Computed values

r²SCAN+rVV10 shifted to the HSE06 gap gives Cs3ErY2Te6 [C2/m, No. 12] a refractive index at 589 nm (perpendicular to the ab plane) of 2.60, a refractive index at 589 nm (along a) of 2.78 and a refractive index at 589 nm (along b) of 2.78.
r²SCAN+rVV10 gives C14H11CsO4 [C2/c, No. 15] a density of 1.90 g/cm³.
r²SCAN+SOC gives Cs2AgNbS4 [Fddd, No. 70] a valence spin splitting of 0.00 meV, a valence spin splitting coefficient α of 0.00 eV Å, a conduction spin splitting of 0.00 meV and a conduction spin splitting coefficient α of 0.00 eV Å.
r²SCAN+rVV10 gives C12H24Cl2CuN4O18Sr2 [P-1, No. 2] a magnetisation of 0.018 T.
r2SCAN meta-GGA gives Hf2AuAl2 [P4/mbm] an interband ε2 (3 eV) of 17 and an interband ε2 (5 eV) of 10.
r2SCAN meta-GGA gives CeCo4B [P6/mmm, No. 191] a unscreened plasma energy of free electrons of 2.97 eV, a least unscreened plasma energy over polarisations of 2.39 eV, a plasmonic quality −ε1/ε2 at 633 nm of 0.10, a sunlight absorbed by an opaque piece of 39 %, a daylight through a 10 nm film of 17 % and a mean interband ε2 from 800 to 2500 nm of 45.
r2SCAN meta-GGA gives SmPtP [P-6m2, No. 187] an interband ε2 (0.5 eV) of 15, an interband ε2 (0.75 eV) of 20, an interband ε2 (1 eV) of 12, an interband ε2 (1.25 eV) of 7.9, an interband ε2 (1.5 eV) of 18 and an interband ε2 (2 eV) of 12.
r2SCAN meta-GGA predicts that YNi2Ga2B [P4/mmm, No. 123] (remark: metallic, and in good metals electrons carry most of the heat) has a bulk over shear modulus of 1.76, a longitudinal sound speed of 5.88 km/s, a transverse sound speed of 3.34 km/s, a mean sound speed of 3.72 km/s, a Debye temperature of 458 K and a minimum lattice thermal conductivity of 1.2 W/(m K).
r2SCAN meta-GGA gives La2ScCo9 [R-3m, No. 166] a states at the Fermi level per eV per atom of its element (La 5d) of 0.43, a states at the Fermi level per eV per atom of its element (La 4f) of 0.085, a states at the Fermi level per eV per atom of its element (Sc 3d) of 0.41 and a states at the Fermi level per eV per atom of its element (Co 3d) of 0.78.
r2SCAN meta-GGA gives Ca2Zn3GaGe4 [P-4m2, No. 115] a permittivity at 633 nm (ε1) of 7.1 and a permittivity at 633 nm (ε2) of 25.
r2SCAN meta-GGA gives Ti2PdC [P6_3/mmc, No. 194] a field gradient's asymmetry (C) of 0.00.
r2SCAN meta-GGA predicts that BaCoAl6 [P4/mmm, No. 123] has a reflectance (450 nm) of 56 %, a reflectance (550 nm) of 53 %, a reflectance (633 nm) of 52 % and a reflectance (650 nm) of 51 %.
r²SCAN+rVV10 gives Ba2PdZn [R3m, No. 160] an elastic constant (C11) of 42.7 GPa, an elastic constant (C12) of 21.7 GPa, an elastic constant (C13) of 8.8 GPa, an elastic constant (C33) of 24.4 GPa, an elastic constant (C44) of 3.7 GPa and an elastic constant (C14) of 1.6 GPa.
r2SCAN meta-GGA gives Sc3Co2Pt [P4/mmm] (remark: metallic, and in good metals electrons carry most of the heat) a bulk over shear modulus of 1.79, a longitudinal sound speed of 5.17 km/s, a transverse sound speed of 2.93 km/s, a mean sound speed of 3.25 km/s, a Debye temperature of 382 K and a minimum lattice thermal conductivity of 0.95 W/(m K).
r2SCAN meta-GGA predicts that CaMg6Al [Amm2] has a mean Bader charge (Ca) of 1.19 e, a mean Bader charge (Mg) of 0.20 e and a mean Bader charge (Al) of -2.37 e.
r²SCAN+rVV10 predicts that sodium tricyanomelaminate trihydrate [P-62c, No. 190] has a volume of 11 Å³/atom.